Simulation summary

At the HSE06 on r2SCAN geometries level, an O atom (bonded to 2 In and 1 Ga at 1.81 to 2.37 Å) in low-density a-InGaZnO4 model with ρ = 4.75 g·cm⁻³ (defect-free, quenched sample 2) (remark: such values missed their lab check; a learned potential made the glass) shows a NQCC C_Q for ¹⁷O of -4.38 MHz.